| Compound | System | Functional | Remark | d_min(F-Cu) [Å] | Closest F-F approach [Å] | net Bader charge of the F solute atom [e] | GB expansion along the plane normal, referenced to the clean GB [Å] |
|---|---|---|---|---|---|---|---|
| F at the Σ11 [1-10] symmetric tilt grain boundary with (332) boundary plane in fcc Cu | substituting for Cu, 3.34 solute atoms per nm² | r2SCAN | the solute changed the boundary's structure | 2.03 | 2.53 | -0.74 | -0.07 |